In2GaAlP4 (Amm2) was studied in LDA, where its calculated widest gap near the Fermi level equals 0.935 eV and its calculated gap between filled and empty levels equals 0.935 eV. Experiment gives Al0.25Ga0.25In0.5P (alloy, F-43m) a band gap of 2.25 eV (disordered alloy, at direct-indirect crossover composition). A Se-for-O substitution (6-fold site) in SrCu2O3 (Cmmm, #65) (substituted fraction x = 1/18) was studied in r2SCAN, where its lattice constant a equals 3.963 Å, its lattice constant b equals 11.70 Å, its lattice constant c equals 3.635 Å, its mean distance from the doped site to its 2 nearest neighbours equals 2.222 Å and its change in volume per atom equals 6.534 %. A neutral B interstitial in Ta2WSe4Te2 (P3m1) (36-atom cell, from the pure elements) was studied in HSE06 (remark: doubtful: it includes the strain energy of another functional's geometry), where its formation energy equals 1.0 eV. The (110) surface of Sc5Co4Pd (P4/mmm) (4.3 Å film) was studied in vdW-DF2, where its density of states within about 0.2 eV of the Fermi level equals 0.980 states/eV per atom. Within r2SCAN, ZnIn2SnSb4 (I-42m, #121) (remark: doubtful: the gap is so narrow that the bands may be crossed or inverted) is found to have a calculated band gap of 0.0 eV. Within r2SCAN, Cu4SiGeTe6 (Cm, #8) is found to have a volume of 26 Å³ per atom. Within PBEsol, a (0001) film of NbAu4 (about 12 Å thick ({111} on the underlying cubic axes), with Ni for the outermost Au) (remark: doubtful) is found to have a magnetic moment of 0.2 μB per atom. Neutral antisite Rh on the Ga sublattice (5-fold site) in Ca2Rh4InGa3 (P-4m2, #115) (supercell size: 30 atoms, reference: pure elements) was studied in HSE06 (remark: doubtful: it includes the strain energy of another functional's geometry), where its formation energy equals 2.7 eV. KScTeS (C2/m, #12) was studied in HSE06, where its calculated band gap equals 1.6 eV. Ru substituting for Ir in IrP2 (P21/c) (1 in 12) was studied in SevenNet-l3i5 (machine-learned potential), where its substitution energy equals 0.3 eV. Within r2SCAN, LaRuIn (P31m, #157) is found to have a lattice constant a of 7.496 Å and a lattice constant c of 4.242 Å. Within HISS, Mg2Rh5GaB2 (P4/mbm, #127) is found to have a density of states within about 0.4 eV of the Fermi level of 0.200 states/eV per atom. Cu substituting for Ta (7-fold site) in Ta3B4 (Immm) (1 in 15) was studied in HSE06, where its substitution energy equals 2.8 eV. Within HSE06, neutral interstitial F in InMnGaF6 (P312, #149) (supercell size: 27 atoms, reference: pure elements) (remark: doubtful: it includes the strain energy of another functional's geometry) is found to have a formation energy of -0.7 eV. Within EV93, the (100) surface of GeO2 (Pnma) (9.7 Å film) is found to have an ionization energy of 6.4 eV. The (110) surface of ZrTi2C3 (I4/mmm) (4.4 Å film) was studied in BEEF-vdW, where its density of states within about 0.2 eV of the Fermi level equals 0.217 states/eV per atom. Within r2SCAN, the Sc4Rh2CuZn (10-10) surface (R-3m, #166) (t_film = 6.6 Å) is found to have a surface energy of 1.6 J/m². Y5CN4 (R-3m, #166) was studied in PET-OMat-S (machine-learned potential), where its volume equals 15 Å³ per atom. pyrochlore Lu2Ru2O7 was studied in TM, where its density of states within about 0.4 eV of the Fermi level equals 0.351 states/eV per atom, its spin polarisation near the Fermi level equals -76.31 % and its largest spin moment on one atom equals 1.538 μB. Within PBEsol, the (100) surface of Cs2TiClBr5 (I4mm) (14.9 Å film) is found to have a surface energy of 0.1 J/m². Within PBEsol, CaAg2Al2 (P4/nmm, #129) is found to have a density of states within about 0.4 eV of the Fermi level of 0.492 states/eV per atom. Within LDA, Cs4Li3AgTi2Te8 (C2, #5) (remark: doubtful: it includes the strain energy of another functional's geometry) is found to have a formation energy of -0.9 eV per atom. the La6ZnBi2 (10-10) surface (P-62m, #189) (t_film = 7.5 Å) was studied in r2SCAN, where its mean distance to the nearest neighbour equals 3.169 Å, its distance between the film's outermost nuclei equals 6.024 Å and its shortest distance between two atoms equals 3.043 Å. Within HSE06+D3(BJ), ZrNbI6 (C2/m, #12) is found to have a calculated band gap of 0.0 eV.